Simulation summary

## prereaction complex for the ligand exchange MoO2Br2(g) + Al(CH3)3(g) → MoO2(CH3)Br(g) + Al(CH3)2Br(g), spin multiplicity 1
ωB97M-V//ωB97X-D3(BJ) results
remark: not checked against measurements
enthalpy at 298 K relative to the separated reactants: -41.3 kJ/mol

## gaseous SnFCl, name: chlorofluorotin
ωB97M-V//ωB97X-D3(BJ) results
remark: not checked against measurements
vertical ionization energy: 10.63 eV
adiabatic ionization energy: 10.42 eV
vertical electron affinity: 1.14 eV
adiabatic electron affinity: 1.35 eV
anion vertical detachment energy: 1.49 eV

## t-HfO2 (space group P42/nmc) co-doped with 12.5% Gd and 6.25% Ti on cation sites plus 3.12% compensating V_O per O site, stress-free, Hf26Gd4Ti2O62 SQS supercell, one configuration
LDA results
remark: not checked against measurements; the tetragonal cell is distorted, and is tetragonal only on average; nearer to cubic than to tetragonal
mean optical permittivity: 5.17

## bare TiN(100), C atom (in CHO2; bonded to H and 2 O) of reacted HCOOH (split into CHO2 (on Ti) and H (on N)), coverage 0.86 per nm²
RPBE ΔSCF on r2SCAN+rVV10 geometries results
remark: not checked against measurements; other products may be lower
core-level C 1s binding-energy shift (relative to C bonded to H and 2 O in gaseous HCOOH, after adding the adsorbate-free surface's work function): -5.51 eV